{"formula": "Mg3ZnO4", "sg": "R-3m, No. 166", "xc": "GGA-PBE", "remark": "without LO-TO splitting", "top optical phonon [cm⁻¹]": 634}
{"formula": "ZrPbSi2O8", "sg": "Pmmm, No. 47", "case": "at a pressure of 10 GPa", "xc": "HSE", "calculated smallest direct gap [eV]": 2.172}